First-principles data

| Formula | Space group | System | Functional | Remark | Result |
|---|---|---|---|---|---|
| monoclinic AgLa₂S₄ | No. 14 | - | r²SCAN | - | single-axis rms displacement u_rms (Ag, 298 K) 0.158 Å; single-axis rms displacement u_rms (La, 298 K) 0.098 Å; single-axis rms displacement u_rms (S, 298 K) 0.109 Å |
| Ba2BN2F | Pnma | electrons | r2SCAN+SOC | - | Seebeck coefficient (1e+18 cm⁻³ doping, 300 K) -518 μV/K; Seebeck coefficient (1e+19 cm⁻³ doping, 300 K) -325 μV/K; Seebeck coefficient (1e+20 cm⁻³ doping, 300 K) -168 μV/K; Seebeck coefficient (1e+21 cm⁻³ doping, 300 K) -67 μV/K |
| orthorhombic N₂OSrW | No. 29 | at 600 K | r²SCAN | - | lattice thermal conductivity along the a axis 3.6 W m-1 K-1; κph ∥ b 3.4 W m-1 K-1; κ_lat (c axis) 2.9 W m-1 K-1 |
| tetragonal SnSr₃Te₄ | No. 123 | - | HSE06+SOC | - | Seebeck coefficient α at 600 K without doping 16 μV/K; Seebeck coefficient α at 900 K without doping -18 μV/K |
| trigonal F₆Li₂Nb | No. 162 | - | HSE | - | clamped-ion dielectric permittivity ε(∞) 2.29; index of refraction 1.51; birefringence 0.010; reflectance in the transparent region below the gap 0.042; electronic part of the polarisability (αel) 6.95 Å³ per formula unit |
| hexagonal barium titanate | - | - | r²SCAN | has imaginary modes | maximum imaginary frequency in the phonon spectrum (given as negative) -123 cm-1; largest phonon frequency in the Brillouin zone 776 cm-1 |
| orthorhombic Sr(OH)₂ (strontium hydroxide) | No. 62 | p-type conduction | r2SCAN+SOC | - | maximum power factor divided by relaxation time at 300 K 11 ×10¹⁰ W/(m K² s); maximum power factor divided by relaxation time at 600 K 19 ×10¹⁰ W/(m K² s); maximum power factor divided by relaxation time at 900 K 22 ×10¹⁰ W/(m K² s) |
| orthorhombic AlIrY | No. 62 | - | r²SCAN | - | u_rms(Al) along a at 298 K 0.086 Å; root-mean-square displacement of aluminum atoms along b at 298 K 0.085 Å; u_rms of Al along c at 298 K 0.080 Å |